Calculated properties

Bi substituting for Te (next to 6 Pb) in PbSnSeTe (space group R-3m) (1 in 8) was studied in r²SCAN (remark: doubtful), where its substitutional energy equals 1.48 eV.

Within GGA-PBEsol, the Zr2Co3Si4(110) surface (space group Cmce, orthorhombic) (t_film = 7.2 Å) is found to have a work function φ of 4.42 eV.

Within r²SCAN+D3(BJ), the (110) surface of Ti2Nb2CN3 (space group P4/mmm) (8.6 Å film) is found to have a work function φ of 3.02 eV.

the Au8Cu(001) surface (space group I4/mmm, tetragonal) (t_film = 7.9 Å) was studied in GGA-PBEsol, where its work function φ equals 5.08 eV.